Calculated properties

Q: What does r2SCAN+rVV10 give for NaLi3TiO4 in I41/a?
A: The net spin moment is 0.00 μB/atom.

Task: estimate the r2SCAN result for Ba3Hf2O7 in I4/mmm.
Answer: net spin moment 0.00 μB/atom

Q: What does PBEsol give for Li3Ni2 in R-3m (remark: the magnetic order is undecided)?
A: The net spin moment is 0.07 μB/atom.

Q: What does PBEsol give for Ni4CdGa3Bi in P4/nmm?
A: The net spin moment is 0.00 μB/atom.

Q: What does r2SCAN give for WMo in Cmmm?
A: The net spin moment is 0.00 μB/atom.

Task: estimate the r2SCAN+rVV10 result for AlGe2Se in P63/mmc.
Answer: net spin moment 0.00 μB/atom

Q: What does r2SCANh give for spinel germanium nitride?
A: The net spin moment is 0.00 μB/atom.

Q: What does r2SCAN+rVV10 give for Sr3Bi4O9 in P1?
A: The net spin moment is 0.00 μB/atom.

Task: estimate the r2SCAN result for Ge3Sb4O12 in I-43d.
Answer: net spin moment 0.00 μB/atom

Q: What does r2SCAN give for Ac2Si2S7 in Pc?
A: The net spin moment is 0.00 μB/atom.

Q: What does r2SCAN give for Rb3MgRh3Sn3O14 in P1?
A: The net spin moment is 0.00 μB/atom.

Task: estimate the r2SCAN result for B7O3N5 in P-6m2.
Answer: net spin moment 0.00 μB/atom

Q: What does r2SCANh give for Ca7Ta16TeO48 in I4/mmm?
A: The net spin moment is 0.00 μB/atom.

Q: What does r2SCAN give for Hf5Si3 in P63/mcm?
A: The net spin moment is 0.00 μB/atom.

Task: estimate the r2SCAN+rVV10 result for lithium dichromate in C2/m.
Answer: net spin moment 0.00 μB/atom

Q: What does r2SCAN give for ThGaAl44Si14 in P4/m?
A: The net spin moment is 0.00 μB/atom.

Task: estimate the PBEsol result for LaWSbO6 in P21/c.
Answer: net spin moment 0.00 μB/atom

Task: estimate the r2SCAN result for Hf18Sn5OsO48 in C2 (remark: the magnetic order is undecided).
Answer: net spin moment 0.03 μB/atom

Task: estimate the r2SCAN result for Th7Ge2Si11 in Pm.
Answer: net spin moment 0.00 μB/atom

Task: estimate the r2SCAN+U result for Li3Mn2Al3O8 in R-3m.
Answer: net spin moment 0.00 μB/atom

Task: estimate the r2SCAN+rVV10 result for KCuSc2S4 in R3m.
Answer: net spin moment 0.00 μB/atom

Task: estimate the r2SCAN result for NbB3 in C2/c.
Answer: net spin moment 0.00 μB/atom

Q: What does HSEsol give for anti-Ruddlesden–Popper Ba4As2O in I4/mmm?
A: The net spin moment is 0.00 μB/atom.

Q: What does r2SCAN give for Sr3Zr4N7 in P21/m?
A: The net spin moment is 0.00 μB/atom.